First-principles data

We ran r²SCAN on Cu-doped ZnTe (F-43m, 6.25% of Zn sites substituted, 1.1×10²¹ cm⁻³) (neutral dopant repeated periodically, cell clamped at the dopant-free r2SCAN+rVV10 lattice, SO coupling ignored) (remark: the same calculation in HSE06 missed its lab check; the mass is rough, as the band is strongly mixed) and found that its free-hole optical mass m_opt is 0.577 m_e and its ωp (unscreened) is 1.63 eV.
When AlSb (F-43m) with Ge on 3.12% of the Sb sites (5.4×10²⁰ cm⁻³) (periodic array of neutral dopants, at the undoped r2SCAN+rVV10 lattice, no spin-orbit coupling) is calculated with LAK on r2SCAN geometries (remark: the same calculation in HSE06 missed its lab check), the free-hole optical mass m_opt is 0.423 m_e and the ωp (unscreened) is 1.32 eV.
We ran HSE06 on r2SCAN geometries on F-43m AlP containing 7.6×10²⁰ cm⁻³ of Mg_Al defects (3.12% of Al sites) (periodic charge-neutral doping, pristine r2SCAN lattice constants, SOC not included) (remark: this method missed its lab check) and found that its free-hole optical mass m_opt is 0.652 m_e and its ωp (unscreened) is 1.27 eV.
We ran LAK on r2SCAN geometries on F-43m InP containing 6.1×10²⁰ cm⁻³ of Mn_In defects (3.12% of In sites) (periodic charge-neutral dopants, lattice of the undoped crystal from vdW-corrected r2SCAN (rVV10), site point group -43m, no spin-orbit coupling) (remark: the same calculation in HSE06 missed its lab check; the mass is rough, as the band is strongly mixed) and found that its free-hole optical mass m_opt is 0.629 m_e and its ωp (unscreened) is 1.16 eV.